Simulation summary

formula & symmetry & system & functional & result \\
\hline
LaCoNi & Imma & - & PBEsol & cell volume per atom 18 Å³ per atom \\
BaSrAu$_{3}$Al$_{4}$As & P-4m2 & superlattice, 2/2 stacking & r2SCAN & average DOS within approximately ±0.4 eV of the Fermi level 0.450 states/eV per atom \\